Calculated properties

The reaction [C4H10O3P]* + Ru(dmbd)(CO)3 → [C4H10O3P]Ru(dmbd)(CO)2* + CO (Ru(dmbd)(CO)3 = tricarbonyl(2,3-dimethylbutadiene)ruthenium) at a full inhibitor layer of butylphosphonic acid (bound by BuPO3H2 + OH* → PC4H10O3* + H2O; 3.4 per nm²) on amorphous SiO2 with 4.1 OH per 100 Å² of surface (surface cell area 1.45 nm², p = 10 Pa) was studied in transition-state theory on ωB97M-V//r2SCAN+rVV10 (remark: not checked against measurements; one patch of a glass that a learned potential made; the slab has a lower form; with estimated vibrations), where its −kB d ln k_des/d(1/T) of the gaseous product at 250 °C equals 0.22 eV and its log10 of the first-order rate constant for desorption of the gaseous product in s⁻¹ at 250 °C equals 11.0.